{"formula": "double perovskite NaLa2TaO6", "case": "(010) plane strained biaxially by -1.6%", "xc": "SG4", "E_strained − E_unstrained [meV/atom]": 3.973, "mean in-plane stress σ_∥ (positive = tensile) [GPa]": -2.740}
{"formula": "GdPt5Al2", "sg": "I4/mmm", "xc": "PET-OMat-S (machine-learned potential)", "formation energy per atom [eV/atom]": -1.05}
{"formula": "YNi3Si2", "sg": "Cmmm", "xc": "PET-OMat-S (machine-learned potential)", "remark": "without LO-TO splitting", "maximum zone-center phonon frequency (no LO-TO splitting) [1/cm]": 447}
{"formula": "ordered In0.2Ga0.8Sb", "sg": "Imm2", "xc": "PET-OMat-S (machine-learned potential)", "bulk modulus B_0 [GPa]": 41}